First-principles data

When removal of one neutral iodine atom from gaseous CFClI⁻ to leave CFCl⁻ is calculated with ωB97M-V//ωB97X-D3(BJ) (remark: not checked against measurements), the energy of dissociation at 0 K is 2.42 eV. When the gas-phase dissociative electron attachment e⁻ + TaCpCl4 → TaCpCl3⁻ + Cl is calculated with r2SCAN-D4//ωB97X-D3(BJ) (remark: not checked against measurements; a ground state's spin is unsure), the thermodynamic threshold energy at 0 K is 2.04 eV. When the Σ7 (111) twist grain boundary in fcc Cu is calculated with LAK + Landauer transport (remark: the same calculation in r2SCAN missed its lab check), the resistance-area product is 0.103 fΩ m², the mean electron reflectance is 10.3 % and the area-normalised Landauer conductance, G/A is 0.9996 ×10¹⁵ S/m². We ran harmonic transition-state theory on rev-vdW-DF2 on the reaction SiCl2N(C(CH3)(NCH3))(CH3)* → SiClN(C(CH3)(NCH3))(CH3)* + Cl* on Sc/Si-terminated ScSi(010) (axes c < a < b) (remark: this method missed its lab check on barriers) and found that its log10 of the rate constant of the forward reaction in s⁻¹ at 200 °C is 10.8, its log10 of the rate constant of the forward reaction in s⁻¹ at 300 °C is 11.1 and its log10 of the rate constant of the forward reaction in s⁻¹ at 400 °C is 11.3. When a surface Si atom (bonded to 4 N, and to N of the adsorbate; 1.7 Å below the adsorbate-free surface's top heavy atom) beside intact adsorbed HNMe2 on amorphous Si₃N₄ bearing 4.3 NH₂ groups and 4.3 NH groups per square nanometer (coverage 0.86 per nm²) is calculated with r2SCAN+rVV10 (remark: one small patch, and a learned potential made the glass; the surface is metastable, as it has a lower form), the min. Si-N bond distance is 1.75 Å, the longest Si–N bond length is 1.86 Å and the distance from surface Si to the bonded N atom of the adsorbate is 2.12 Å. When the bond-breaking step that turns adsorbed CH₃CH₂C into adsorbed CH₃CHC plus hydrogen adatom on Al/Sc-terminated Al₃Sc(111) is calculated with harmonic transition-state theory on RPBE//rev-vdW-DF2, the log10 of the rate constant of the forward reaction in s⁻¹ at 200 °C is 8.7, the log10 of the rate constant of the forward reaction in s⁻¹ at 300 °C is 9.5, the log10 of the rate constant of the forward reaction in s⁻¹ at 400 °C is 10.1 and the base-10 logarithm of the per-site reverse rate constant in s⁻¹ at 300 °C and unit coverages is 5.3. We ran harmonic transition-state theory on optB88-vdW//rev-vdW-DF2 on scission of surface-bound WO(C₂H₅)Cl₃ into surface-bound WOCl₃ and C₂H₅ on W(110) (remark: the same calculation in rev-vdW-DF2 missed its lab check on barriers; a lower path, on which other bonds change too, may exist; only an estimate, as no saddle converged) and found that its log10 of the rate constant of the forward reaction in s⁻¹ at 200 °C is 1.3, its log10 of the rate constant of the forward reaction in s⁻¹ at 300 °C is 3.3, its log10 of the rate constant of the forward reaction in s⁻¹ at 400 °C is 4.6 and its base-10 logarithm of the per-site reverse rate constant in s⁻¹ at 300 °C and unit coverages is -4.5. We ran CCSD(T)//ωB97X-D3(BJ) on the vapor-phase elimination of atomic H from AlH(OH)₂ to give Al(OH)₂ (remark: not checked against measurements) and found that its energy required to break the bond at T = 0 K is 3.67 eV. We ran r2SCAN on a Zn atom (bonded to 4 O; 2.91 Å from the defect) at an O vacancy (charge 0; the missing O was bonded to 1 In, 1 Ga and 2 Zn; nearest metals Ga at 1.7 Å, In at 1.9 Å, Zn at 2.4 Å, Zn at 2.9 Å and Zn at 2.9 Å) in amorphous InGaZnO_x (In/Ga/Zn molar ratio 3/1/2) (remark: such values missed their lab check; a learned potential made the glass; includes a lasting rearrangement of the glass) and found that its C_Q(⁶⁷Zn) is 19.5 MHz and its electric-field-gradient (EFG) asymmetry η is 0.55. We ran HSE06 on Ti at an interstitial site in 4H-silicon carbide in P6₃mc, hexagonal (4H polytype, charge 0, spin 1, about Cs symmetry, nucleus: Ti with 6 C at 2.13 to 2.36 Å and 6 Si at 2.20 to 2.46 Å, part of the defect and with the most spin) (remark: transition-metal guests' couplings missed their lab check; the ground state is unsure; much of the isotropic part may be the PAW potential's error; the orbital term is left out, and may be large) and found that its isotropic hyperfine parameter a for ⁴⁷Ti is 18.4 MHz. When Co(acac)2 adsorbed on Al/Co-terminated CoAl(110) precovered with 4.4 C2H5 per nm² (1.6 nm² cell, acac: acetylacetonate) is calculated with rev-vdW-DF2 (remark: this method missed its lab check on clean surfaces; it binds differently on the clean surface), the change in adsorption energy relative to the clean surface (positive = weaker binding) is 1.82 eV. We ran r2SCAN+rVV10 on rescaled PBEsol geometries on the surface step with line direction [011] on the (100) plane of rhodium in Fm-3m, cubic (unreconstructed, one layer high, from the vicinal (11 -1 1) surface with terraces 14.7 Å wide) (remark: this method missed its lab check) and found that its ledge formation energy per edge repeat unit is 222 meV and its step line energy is 82.6 meV/Å. When B interstitial migration in rhombohedral lanthanum aluminate in R-3c, rhombohedral (path: the lowest for long-range travel within one plane, charge +3) is calculated with r2SCAN (remark: rough, as the host's stress is far from linear; a rival form or path lies close; depends on the cell's size; not checked against measurements), the Em(ΔV/V0 = -1.5%, hydrostatic strain) is 1.805 eV, the Em(ΔV/V0 = +1.5%, hydrostatic strain) is 1.659 eV, the Em at +2% biaxial (001) in-plane strain is 2.052 eV and the diffusion barrier for the most favourable orientation under uniaxial [100] loading, strain -1% is 1.772 eV. We ran rev-vdW-DF2 on SiH₃SiH₂ on Co/Si-terminated CoSi(100) in the presence of preadsorbed silicon (12.8 × 10¹⁴ atoms/cm²) (1.17 nm² cell) (remark: this method missed its lab check on clean surfaces) and found that its formation energy (reference species: SiH₄(g), H₂(g)) is -0.61 eV and its change in adsorption energy relative to the clean surface (positive = weaker binding) is 1.82 eV. We ran r2SCAN + harmonic transition-state theory on an As dangling bond (backed by one As, one Ga and one In) near the interface of Al2O3 on As-terminated In0.5Ga0.5As(001) (1.3 Å into the In0.5Ga0.5As from interface 1, the upper As-terminated (001) face of In0.5Ga0.5As against Al2O3, total charge +1, reaction: As-H + H on an anion → bare As + H2) (remark: one path at one site in one model; the reactants have a lower arrangement; a lower spin state wasn't relaxed; only H's modes are counted; no tunnelling; not checked against measurements) and found that its factor by which the forward reaction is faster with hydrogen than with deuterium at 125 °C is 6.1 and its factor by which the forward reaction is faster with hydrogen than with deuterium at 400 °C is 3.0. We ran HSE06 on Ag on Si's site in zinc-blende GeSi in F-43m (with the pure elements as reservoirs) (remark: not checked against measurements) and found that its defect formation enthalpy with the Fermi energy at midgap is 2.57 eV, its stable charge state q at midgap EF is 0.00 e, its energy of formation for net charge +1 with the electron chemical potential at the VBM is 2.33 eV, its energy of formation for net charge 0 with the electron chemical potential at the VBM is 2.57 eV, its energy of formation for net charge -1 with the electron chemical potential at the VBM is 3.18 eV and its energy of formation for net charge -2 with the electron chemical potential at the VBM is 4.13 eV.